Computed values

| formula | space group | system | method | result |
|---|---|---|---|---|
| tetragonal ordered Rb₀.₅Na₀.₅MgAs | #99 | - | DFT-PBEsol | lowest optical phonon frequency at Γ (imaginary shown as negative) 76.88 cm⁻¹ |
| monoclinic TeBr₃ | #8 | under 2 GPa | PET-OMat-S+D3(BJ) (machine-learned potential) | lowest optical phonon frequency at Γ (imaginary shown as negative) 38.63 cm⁻¹ |
| monoclinic CuCd₂InSe₄ | #8 | - | DFT-r2SCAN | lowest optical phonon frequency at Γ (imaginary shown as negative) 36.67 cm⁻¹ |
| tetragonal Sc₄N₃ | #139 | - | SevenNet-0 (machine-learned potential) | lowest optical phonon frequency at Γ (imaginary shown as negative) 184.3 cm⁻¹ |
| orthorhombic Sn₃N₄ | #62 | at the lattice parameters of Zr₃N₄ | DFT-PBEsol | lowest optical phonon frequency at Γ (imaginary shown as negative) -70.50 cm⁻¹ |
| rhombohedral ordered TiPdGe₀.₅Si₀.₅ | #160 | - | DFT-HSE06 | lowest optical phonon frequency at Γ (imaginary shown as negative) 66.71 cm⁻¹ |
| tetragonal PdNi₄Zn₅ | #123 | - | DFT-PBEsol | lowest optical phonon frequency at Γ (imaginary shown as negative) 69.40 cm⁻¹; ρab (phonon-limited, 300 K) 5.131 uOhm cm; ρc (phonon-limited, 300 K) 3.432 uOhm cm; total EPC strength λ 0.140; electron mean free path at 300 K 26.22 nm |
| HfMo2Si2C5 | P3m1 | on the lattice of TiMo2Si2C5 | DFT-HSE06 | lowest optical phonon frequency at Γ (imaginary shown as negative) -40.89 cm⁻¹ |
| tetragonal WRu₄Al₃ | #139 | - | MACE-MPA-0 (machine-learned potential) | lowest optical phonon frequency at Γ (imaginary shown as negative) 117.3 cm⁻¹ |
| orthorhombic Cd₂SnO₄ | - | +1.2% [001]/[010] shear strain | DFT-PBEsol | lowest optical phonon frequency at Γ (imaginary shown as negative) 73.79 cm⁻¹ |
| rhombohedral ordered GeS₀.₄Se₀.₆ | #166 | - | DFT-r2SCAN | lowest optical phonon frequency at Γ (imaginary shown as negative) -131.8 cm⁻¹ |
| MoPt2-type VPt₂ | #71 | biaxial ε∥ = -1%, (001) plane | DFT-HSE06 | lowest optical phonon frequency at Γ (imaginary shown as negative) 112.5 cm⁻¹ |